With DFT (r2SCAN), we obtain for tetragonal Ca2HfPt4Ga3 in P-4m2, No. 115 a computed Eg (with SOC) of 0.00 eV. Calculations on orthorhombic CaRhSn2 in Cmcm, No. 63 with DFT (r2SCAN) yield a number of electrons in occupied 4d states per Rh atom of 8.6, a centroid of the occupied Rh 4d PDOS (EF = 0) of -2.49 eV, a number of electrons in occupied 5s states per Sn atom of 1.5, a centroid of the occupied Sn 5s PDOS (EF = 0) of -7.70 eV, a number of electrons in occupied 5p states per Sn atom of 2.9 and a centroid of the occupied Sn 5p PDOS (EF = 0) of -3.07 eV. Calculations on rhombohedral CaY2Mg9 in R-3m, No. 166 with DFT (r2SCAN) yield an average QTAIM atomic volume of Ca of 18.2 Å3, an average QTAIM atomic volume of Y of 23.9 Å3 and an average QTAIM atomic volume of Mg of 25.8 Å3. With DFT (r2SCAN), we obtain for cubic LuCu6O8I in Fm-3m, No. 225 a plasma energy of 1.64 eV, a square root of the mean-square Fermi velocity of 2.35 ×10⁵ m/s, a product of electrical resistivity ρ and carrier mean free path λ of 46.1 ×10⁻¹⁶ Ω m² and a transport spin polarization of 100 %.